First-principles data

[transition-state theory on r2SCAN+rVV10 (no better than guessing on published processes)] clean Mo(110) surface versus an a-SiO₂ surface with 4.1 OH groups per nm², initial uptake of MoO2Cl2 after the inhibitor methanesulfonic acid (100 Pa; a full layer wherever it stays), precursor pressure of 10 Pa (remark: this method missed its lab check on sticking probabilities; first steps on ideal surfaces, not a film's selectivity; one patch of a glass that a learned potential made; the limits are for a further step that takes 1 s or no time; the slab has a lower form; this approach missed its lab check on selectivity; uptake on Mo(110) is rough): lower bound on log10(r_uptake on Mo(110) / r_uptake on SiO₂) at 250 °C = 5.1, upper bound for the uptake rate on Mo(110) relative to that on SiO₂, as log10, at 250 °C = 10.7